Calculated properties

| crystal | space group | method | result |
|---|---|---|---|
| sodium silver chromium oxide (Na2AgCr2O8) | No. 14 | r2SCAN+U | computed energy band gap 0.61 eV |
| magnesium silver arsenide (MgAgAs) | No. 62 | r2SCAN+rVV10 | net spin moment 0.00 μB/atom |
| zinc aluminum antimonide (Zn3AlSb3) | No. 5 | r2SCAN+rVV10 | volumetric mass density 5.49 g/cc; ΔE vs. competing phases 32 meV/atom; cohesive energy E_c 2.52 eV atom⁻¹ |
| intermetallic CoNi2Cu | No. 123 | DFT (r2SCAN) | formation energy 0.07 eV atom⁻¹ |